With RPBE//r2SCAN+rVV10, we obtain for the reaction Al* + 3 F* + CO(g) → Al vacancy + AlF3(CO)(g) at a top Al atom (originally bonded to 5 F) on α-AlF₃ (112̄0) surface (surface area of 1.39 nm² per cell) (remark: not checked against measurements) a total reaction energy per atom removed of 1.73 eV.
With ωB97M-V//r2SCAN+rVV10, we obtain for SiMe3(NHSiMe3) adsorbed on amorphous SiO2 with 4.1 F per nm² (adsorbed without dissociation, 0.69/nm²) (remark: not checked against measurements; one small patch, and a learned potential made the glass; the surface is metastable, as it has a lower form) a ΔE_ads (negative means binding) of -0.82 eV.
With LAK on r2SCAN geometries, we obtain for an In atom (bonded to 6 O; 3.69 Å from the defect) at interstitial H (charge -1; as H on metal; nearest metals Zn at 1.7 Å, Zn at 1.9 Å, In at 2.2 Å, Ga at 2.7 Å and Ga at 3.1 Å) in amorphous InGaZnO4 (cooled at 3 K/ps) (remark: such values missed their lab check, which had only other elements; a learned potential made the glass; usually not the lowest form at this charge; includes a lasting rearrangement of the glass) a ¹¹⁵In nuclear quadrupole coupling constant (C_Q) of -146 MHz.
With optB88-vdW//rev-vdW-DF2, we obtain for the reaction SiI3* → SiI2* + I* on Ru/Si-terminated CsCl-type RuSi(110) (remark: not checked against measurements) a Δ_rE for separately adsorbed species of 0.07 eV.
With ωB97M-V//ωB97X-D3(BJ), we obtain for the fragmentation of an isolated CoCl(CO)₂ molecule into CoCl(CO)⁻ and CO upon electron attachment (remark: not checked against measurements; spin-contaminated) a thermochemical threshold at 0 K of -0.80 eV.
Calculations on the gas-phase ligand exchange MoCp(CO)2(NO) + AlH3 → MoH(CO)2(NO) + AlH2Cp with PBE0-D3(BJ)//ωB97X-D3(BJ) (remark: not checked against measurements; one step's saddle wasn't found in DFT) yield an enthalpy of the singlet transition state for step 1 of 2 relative to the separated reactants at 298 K of 21.7 kJ mol⁻¹.
With rev-vdW-DF2, we obtain for the reaction AlH2Cl* → AlH2* + Cl* on Al/Ir-terminated IrAl(110) an Al–Cl distance in the transition state, breaking bond of 2.75 angstrom, an absolute value of the transition-state imaginary frequency, frozen slab of 94 cm⁻¹, a net Bader charge of the adsorbate at the transition state of 0.39 e and a ΔZPE‡ (forward) of -0.01 eV.
With rev-vdW-DF2, we obtain for the splitting of surface-bound SiCl₂ into surface-bound SiCl and Cl on the Ni/Si-terminated (111) face of NiSi already carrying 13.0 adsorbed silicon atoms per square nanometer (in-plane cell area 1.16 nm²) a Cl–Si distance in the transition state, breaking bond of 2.70 angstrom, an absolute value of the transition-state imaginary frequency, frozen slab of 83 cm⁻¹, a net Bader charge of the adsorbate at the transition state of -0.61 e and a ΔZPE‡ (forward) of -0.03 eV.
Calculations on the elementary step Ta(C₂H₅)Cl₄* + * → Ta(C₂H₄)Cl₄* + H* on Al₃Ta(110) with Al termination with optB88-vdW//rev-vdW-DF2 (remark: this method puts whole depositions too far uphill) yield a Δ_rE for separately adsorbed species of 0.32 eV.
With B3LYP-D4/C-PCM with 12 explicit outer waters, we obtain for the monocation [Sn(NH₃)(OH)(H₂O)₂]⁺ in water solution (seesaw geometry, singlet state) an average bond distance between tin and ammine nitrogen of 2.331 angstrom, a mean Sn–OH bond distance of 2.101 angstrom, a mean tin–oxygen distance for inner-sphere water ligands of 2.541 angstrom, a total number of HBs donated to the outer solvating waters of 7 and a number of H-bonds accepted by the solute from the outer waters of 3.
With r²SCAN, we obtain for Bi on Si's site in beta-Si3N4 (space group P63/m) (net spin 1 μB at charge 0 and 0 μB at charge -1, in a metastable form at charge -1) (remark: one charge is never the lowest (negative U); such energies were too low in their lab check) a vertical PL energy, conduction band electron captured by the defect at q = 0 of 2.02 eV, a vertical photoionization energy for electron emission from charge state -1 of 4.56 eV, a vertical emission energy for radiative hole capture at charge state -1 of 0.43 eV and a vertical photoionisation energy for hole release from charge state 0 of 2.97 eV.
Calculations on a Zn atom (bonded to 4 O; 3.73 Å from the defect) at an O vacancy (charge +2; the missing O was bonded to 2 In and 1 Zn; nearest metals In at 2.0 Å, In at 2.1 Å, Zn at 2.8 Å, Zn at 3.3 Å and Zn at 3.5 Å) in a-InZnO (In:Zn = 1:1) with HSE06 on r2SCAN geometries (remark: such values missed their lab check; a learned potential made the glass) yield a ⁶⁷Zn NQCC (C_Q) of -18.4 MHz.
With PBEsol on HSE06 geometries, we obtain for a complex of O-site Cl and the O vacancy in sapphire (Al₂O₃) (charge 0, spin 1/2, about C1 symmetry, nucleus: Al with 5 O at 1.86 to 2.05 Å, 2.43 Å from the atom with the most spin) a ²⁷Al quadrupolar coupling constant of -11.8 MHz and a N↑ − N↓ in the atom's Voronoi cell of 0.181 electrons.
Calculations on Ru at an interstitial site in zinc-blende AlSb with DD-RSH-CAM (remark: a lower state may be missing; a charge may not be stable; this method missed its lab check) yield a lowest stable defect charge state of -2 e.
Calculations on the gas-phase dissociative electron attachment e⁻ + ZnMe(nPr) → Zn(nPr)⁻ + CH3 with PBE0-D3(BJ)//ωB97X-D3(BJ) (remark: not checked against measurements) yield a thermochemical threshold at 0 K of 2.21 eV.
With rev-vdW-DF2, we obtain for the reaction RhF5* + AlH3F* → RhHF5* + AlH2F* on Rh(111) (remark: this method missed its lab check; a much lower path may exist; only an estimate, as no saddle converged; further bonds break past the saddle) a barrier height from the separately adsorbed reactants of 2.13 eV.
Calculations on the Al-Ti pair (Al on Cu's site and Ti on Cu's site) in Cu (space group Fm-3m) (108-site supercell, 3.55 Å apart, on lattice sites 3.57 Å apart, sharing 4 host neighbours) with RPBE on rescaled r2SCAN geometries (remark: the same calculation in r2SCAN missed its lab check on indium's pairs in Cu and Ag) yield a binding energy (positive for attraction) of 0.046 eV.
With PBE0-D3(BJ)//ωB97X-D3(BJ), we obtain for the gas-phase dissociation 1,2,4,5-C6H2F4 → C6H2F3 (SMILES Fc1[c]cc(F)c(F)c1) + F (parent molecule: 1,2,4,5-tetrafluorobenzene) (remark: not checked against measurements) a dissociation energy at 0 K of 5.26 eV.
Calculations on the reaction BH* → B* + H* (decomposition of an adsorbed fragment; the group's H moves to a surface Ge atom that is two bonds from its site) bridging the two atoms of one dimer (Ge and Ge) on otherwise adsorbate-free Ge(001)-(2×1) (A = 2.56 nm² per surface cell) with r2SCAN+rVV10 (remark: not checked against measurements) yield a net energy change on reaction, ΔE of 0.35 eV.
With r2SCAN+rVV10, we obtain for H replacing O at the 180° (213̄0) DW in wurtzite-phase ZnO (IDB* domain wall, kink-to-kink distance 2½ cells, step carried by the kinks already present, charge state q = +1, planar defect density of 1 per 89 Å² of wall) (remark: not checked against measurements; uncorrected for its images' field, which can attract the wall) a domain-wall step barrier through the defect, easier direction of 0.251 eV, an energy barrier for the domain wall to step through the defect in the harder direction of 0.252 eV, an overall migration barrier of the domain wall past the defect in the easier direction of 0.764 eV and a ΔE_barrier for the DW to pass the defect, overall, harder direction of 0.777 eV.
With r2SCAN+rVV10, we obtain for the reaction In(CF3COO)2* + CF3COOH(g) → In(CF3COO)3* + H* (on O) at a top In atom (originally bonded to 5 O) on bare bixbyite In₂O₃(111) surface (surface area of 1.78 nm² per cell) (remark: not checked against measurements; a state may be metastable) a reaction energy for uptake of the ligand of -1.99 eV.
Calculations on the aqueous cleavage of the Si-O bond of Si(C2H5)(OH)2-OSiH3 (a cluster model of a low-k film or a silane's monolayer) by HF2⁻ (plus 3 explicit H2O, etchant conc. 1 M, proceeding associatively) with ωB97M-V/C-PCM//B3LYP-D4 (remark: this method missed its lab check; a lower path may exist) yield a Gibbs free energy of activation ΔG‡ at 25 °C for the greatest climb from the reactants or any previously reached minimum of 63.4 kJ mol⁻¹ and a log10 of the reaction rate per bond in 1/s from the Eyring equation at 25 °C with 1 M etchant of 1.7.
Calculations on an O vacancy in an W(110)–a-SiO₂–W(110) sandwich containing 1.8 surplus O atoms per nm² (distance to the outermost electrode plane 3.8 Å, interface 2, in am-SiO₂, coordination 2 Si, sheet density 8.8×10¹³ cm⁻²) with LAK (remark: one site in one model) yield a Bader electron transfer from the defect to the electrode of 0.03.
With r2SCAN-D4//ωB97X-D3(BJ), we obtain for the gas-phase dissociative electron attachment e⁻ + LaH(OMe)2 → LaH(OMe)⁻ + OCH3 (remark: not checked against measurements) a thermochemical threshold at 0 K of 4.03 eV.